Calculated properties

[r²SCAN+rVV10] cubic TaN(100) covered by tetragonal HfH₂(112): W_sep = 2.17 J/m², minimum interfacial distance = 2.12 Å, work function of HfH₂ minus that of TaN = 0.344 eV
[r²SCAN+rVV10] orthorhombic Si₂N₂O(110) covered by orthorhombic GeSe(100): W_sep = 1.02 J/m², minimum interfacial distance = 1.91 Å, interface dipole = -0.686 eV
[r²SCAN+rVV10] cubic BaO(100) covered by cubic GaAs(100): W_sep = 1.16 J/m², minimum interfacial distance = 1.92 Å, interface dipole = 3.02 eV
[r²SCAN+rVV10] Ia-3 In2O3(100) on Cmcm CaSO4(010): W_sep = 0.920 J/m², minimum interfacial distance = 2.06 Å, interface dipole = 0.202 eV